Computed values

Within LDA, Bi1 Cl6 Cr1 (space group C2) (remark: doubtful) is found to have a directional harmonic mean hole mass ⟨1/m_h*⟩⁻¹ of 3.511 m0.